crystal	symmetry	functional	result
MoOs<sub>3</sub>	Pm-3m	r2SCAN	spin polarisation of the current, negative for the minority spin 0.00 %; lowest plasma frequency of any direction 7.48 eV; highest plasma frequency of any direction 7.48 eV; resistivity times mean free path 6.2 10⁻¹⁶ Ω m²; resistivity times mean free path, along the best axis 6.2 10⁻¹⁶ Ω m²; resistivity times mean free path, along the worst axis 6.2 10⁻¹⁶ Ω m²
NbAu	P4/nmm	r2SCAN	spin polarisation of the current, negative for the minority spin 0.00 %; lowest plasma frequency of any direction 2.54 eV; highest plasma frequency of any direction 3.46 eV; resistivity times mean free path 16.3 10⁻¹⁶ Ω m²; resistivity times mean free path, along the best axis 13.9 10⁻¹⁶ Ω m²; resistivity times mean free path, along the worst axis 25.4 10⁻¹⁶ Ω m²
YPdAg	Pnma	r2SCAN+rVV10	spin polarisation of the current, negative for the minority spin 0.00 %; root-mean-square Fermi velocity 4.79 10⁵ m/s; lowest plasma frequency of any direction 3.46 eV; resistivity times mean free path 17.3 10⁻¹⁶ Ω m²; resistivity times mean free path, along the best axis 15.8 10⁻¹⁶ Ω m²; resistivity times mean free path, along the worst axis 19.3 10⁻¹⁶ Ω m²
simple cubic BaBiO<sub>3</sub>	-	r2SCAN	spin polarisation of the current, negative for the minority spin 0.00 %; lowest plasma frequency of any direction 4.06 eV; highest plasma frequency of any direction 4.06 eV; resistivity times mean free path 26.1 10⁻¹⁶ Ω m²; resistivity times mean free path, along the best axis 26.1 10⁻¹⁶ Ω m²; resistivity times mean free path, along the worst axis 26.1 10⁻¹⁶ Ω m²
fcc Au	-	r2SCAN	spin polarisation of the current, negative for the minority spin 0.00 %; lowest plasma frequency of any direction 9.15 eV; highest plasma frequency of any direction 9.15 eV; resistivity times mean free path 8.5 10⁻¹⁶ Ω m²; resistivity times mean free path, along the best axis 8.5 10⁻¹⁶ Ω m²; resistivity times mean free path, along the worst axis 8.5 10⁻¹⁶ Ω m²
Re<sub>2</sub>N	P-31m	r2SCAN	spin polarisation of the current, negative for the minority spin 0.00 %; lowest plasma frequency of any direction 4.99 eV; highest plasma frequency of any direction 5.36 eV; resistivity times mean free path 9.8 10⁻¹⁶ Ω m²; resistivity times mean free path, along the best axis 8.9 10⁻¹⁶ Ω m²; resistivity times mean free path, along the worst axis 10.2 10⁻¹⁶ Ω m²
SrPtGe<sub>2</sub>	Cmcm	r2SCAN	spin polarisation of the current, negative for the minority spin 0.00 %; lowest plasma frequency of any direction 3.70 eV; highest plasma frequency of any direction 4.78 eV; resistivity times mean free path 18.3 10⁻¹⁶ Ω m²; resistivity times mean free path, along the best axis 16.4 10⁻¹⁶ Ω m²; resistivity times mean free path, along the worst axis 24.1 10⁻¹⁶ Ω m²
CrB-type ScGa	-	r2SCAN	spin polarisation of the current, negative for the minority spin 30 %; lowest plasma frequency of any direction 2.92 eV; highest plasma frequency of any direction 3.90 eV; resistivity times mean free path 16.2 10⁻¹⁶ Ω m²; resistivity times mean free path, along the best axis 12.7 10⁻¹⁶ Ω m²; resistivity times mean free path, along the worst axis 22.6 10⁻¹⁶ Ω m²
InSnTe<sub>2</sub>	R-3m	r2SCAN+rVV10	spin polarisation of the current, negative for the minority spin 0.00 %; root-mean-square Fermi velocity 7.94 10⁵ m/s; lowest plasma frequency of any direction 4.59 eV; resistivity times mean free path 19.0 10⁻¹⁶ Ω m²; resistivity times mean free path, along the best axis 17.5 10⁻¹⁶ Ω m²; resistivity times mean free path, along the worst axis 19.8 10⁻¹⁶ Ω m²
AcNi<sub>2</sub>Sn<sub>2</sub>	Fddd	r2SCAN	spin polarisation of the current, negative for the minority spin 0.00 %; lowest plasma frequency of any direction 3.02 eV; highest plasma frequency of any direction 3.53 eV; resistivity times mean free path 17.4 10⁻¹⁶ Ω m²; resistivity times mean free path, along the best axis 14.6 10⁻¹⁶ Ω m²; resistivity times mean free path, along the worst axis 22.9 10⁻¹⁶ Ω m²
spinel CuZr<sub>2</sub>S<sub>4</sub>	-	r2SCAN+rVV10	spin polarisation of the current, negative for the minority spin 0.00 %; root-mean-square Fermi velocity 4.69 10⁵ m/s; lowest plasma frequency of any direction 3.29 eV; resistivity times mean free path 21.7 10⁻¹⁶ Ω m²; resistivity times mean free path, along the best axis 21.7 10⁻¹⁶ Ω m²; resistivity times mean free path, along the worst axis 21.7 10⁻¹⁶ Ω m²
orthorhombic PtGe	-	r2SCAN	spin polarisation of the current, negative for the minority spin 0.00 %; lowest plasma frequency of any direction 4.24 eV; highest plasma frequency of any direction 4.90 eV; resistivity times mean free path 18.6 10⁻¹⁶ Ω m²; resistivity times mean free path, along the best axis 16.5 10⁻¹⁶ Ω m²; resistivity times mean free path, along the worst axis 20.9 10⁻¹⁶ Ω m²